r2SCAN+rVV10 with HSE06 band edges predicts that Fm-3m LaSb(100) on Fm-3m CdF2(111) (remark: this method failed a lab check: a barrier's change between two metals on one substrate) has an n-type SBH of 0.330 eV and a p-type SBH of 4.89 eV.

r2SCAN+rVV10 with HSE06 band edges predicts that the PtTe2 monolayer/Bi(01-12) interface (remark: this method failed a lab check: a barrier's change between two contacts, against spectra) has an n-type SBH of 0.578 eV and a p-type SBH of 0.0735 eV.

r2SCAN+rVV10 with HSE06 band edges gives a Pd2B(110) [Pnnm]/HfO2(11-1) [P2_1/c] Schottky contact (remark: this method failed a lab check: a barrier's change between two metals on one substrate) an n-type SBH of 1.94 eV and a p-type SBH of 3.73 eV.

r2SCAN+rVV10 with HSE06 band edges predicts that a Pt(110) [Fm-3m]/LaGaO3(100) [Pnma] Schottky contact, lattice match 2 (remark: this method failed a lab check: a barrier's change between two metals on one substrate) has an n-type SBH of 3.04 eV and a p-type SBH of 2.47 eV.

r2SCAN+rVV10 with HSE06 band edges gives a Cr(110) [Im-3m]/CdS(110) [F-43m] Schottky contact (remark: this method failed a lab check: a barrier's change between two metals on one substrate) an n-type SBH of -0.264 eV and a p-type SBH of 2.37 eV.

r2SCAN+rVV10 with HSE06 band edges predicts that Pm-3m Ti3AlN(100) on P4mm BaTiO3(100) (remark: this method failed a lab check: a barrier's change between two metals on one substrate) has an n-type SBH of 0.357 eV and a p-type SBH of 2.93 eV.

r2SCAN+rVV10 with HSE06 band edges predicts that a Co2FeAl(111) [Fm-3m]/BAs(111)B [F-43m] Schottky contact (remark: this method failed a lab check: a barrier's change between two metals on one substrate) has an n-type SBH of 1.52 eV and a p-type SBH of 0.232 eV.

r2SCAN+rVV10 with HSE06 band edges predicts that a Cr(100) [Im-3m]/LiH(100) [Fm-3m] Schottky contact (remark: this method failed a lab check: a barrier's change between two metals on one substrate) has an n-type SBH of 0.136 eV and a p-type SBH of 3.83 eV.

r2SCAN+rVV10 with HSE06 band edges predicts that Fm-3m ScB12(100) on P63mc AlN(11-20) (remark: this method failed a lab check: a barrier's change between two metals on one substrate) has an n-type SBH of 2.73 eV and a p-type SBH of 2.92 eV.

r2SCAN with hybrid band edges predicts that the a-BeCaO2/GaN interface (remark: a learned potential made the glass; this method failed a lab check: barrier for electrons) has a CBO (BeCaO2 relative to GaN) of 1.31 eV.

r2SCAN+rVV10 with HSE06 band edges gives a Cu(100) [Fm-3m]/LiF(100) [Fm-3m] Schottky contact (remark: this method failed a lab check: a barrier's change between two metals on one substrate) an n-type SBH of 6.14 eV and a p-type SBH of 5.71 eV.

r2SCAN+rVV10 with HSE06 band edges predicts that a Cu3Sn(001) [Pmmn]/MgO(100) [Fm-3m] Schottky contact (remark: this method failed a lab check: a barrier's change between two metals on one substrate) has an n-type SBH of 3.83 eV and a p-type SBH of 2.86 eV.